Task: estimate the r2SCAN result for an Ir_Sn center in Ruddlesden-Popper Ba₂SnO₄ (sublattice concentration 1/5).
Answer: M_tot per cell 1 Bohr magnetons and largest local magnetic moment (spin contribution) 0.513 Bohr magnetons